Compound	Symmetry	Functional	Remark	Formation energy [eV/atom]
strontium nickel silicide SrNiSi2	R-3m	r2SCAN+rVV10	-	-0.59
calcium cadmium silicide CaCdSi	P4/nmm	PET-OMAD-S (machine-learned potential)	-	-0.36
SnZn3SeTe3	R3m	DFT-r2SCAN	doubtful: it includes the strain energy of another functional's geometry	-0.29
Ta4GaC2As	P-6m2	DFT-PBEsol	-	-0.61
potassium indium chloride KInCl2	R-3m	PBEsol+D3(BJ)	doubtful: it relaxed to a cell whose proportions differ from the given one's by over 8%	-1.35
PdNi2Tl	P4/mmm	DFT-r2SCAN	-	0.12
Ti-W-Al compound Ti2WAl5	Pmm2	rev-vdW-DF2	-	-0.27
ordered Cs0.75Li0.25Br	Pm-3m	DFT-PBEsol	-	-1.69
Ba3Ti2S6	I4/mmm	PET-OMat-S (machine-learned potential)	-	-1.74
RbBrF6	R-3m	DFT-r2SCAN	-	-1.60
hafnium tin carbide MAX phase	-	DFT-r2SCAN	-	-0.86
CaAl2C2	P-3m1	r2SCAN+SOC	-	-0.40
Mg-Ti-Ir compound MgTi2Ir3	P4/mmm	DFT-PBEsol	-	-0.75
Co-Ni-Cu compound CoNi2Cu	R-3m	rev-vdW-DF2	doubtful: it includes the strain energy of another functional's geometry	0.02
strontium trisulfide	Aea2	DFT-r2SCAN	-	-1.22
Y-Hf-Ir compound YHfIr2	P4/mmm	DFT (LDA)	-	-0.85
strontium gallium phosphide SrGaP	P3m1	DFT-PBEsol	-	-0.71
KRbS	P63/mmc	DFT (LDA)	-	-1.07
AlNbO4	P21/c	DFT-PBEsol	-	-2.82
TaVN2	Pmm2	MACE-MPA-0 (machine-learned potential)	-	-0.96
hexagonal Li3Sb	P63/mmc	DFT-PBEsol	-	-0.64
W2AlSb3	P-4m2	DFT-PBEsol	-	0.30
Zr3Co6AlIn2	Immm	DFT-PBEsol	-	-0.38
PoTeCl2	C2/m	r2SCAN+D3(BJ)-ATM	-	-0.52
SrLa2ZrO6	R-3	WC	-	-3.45
mercury beryllium selenide Hg3Be2Se5	R3m	DFT-r2SCAN	-	-0.40
CsBiSTe	R3m	DFT-HSE06	-	-0.72
Ta-Nb-Ni compound TaNbNi	Ima2	MACE-MPA-0 (machine-learned potential)	-	-0.21
sodium silver bromide NaAgBr2	R-3m	DFT-PBEsol	-	-1.02
ordered BeCd0.5Zn0.5S2	P3m1	GAM	-	-0.44
manganese copper germanide Mn2CuGe	P4/mmm	rSCAN	doubtful: it includes the strain energy of another functional's geometry	-0.09
copper telluride Cu3Te2	R32	revTPSS	-	0.04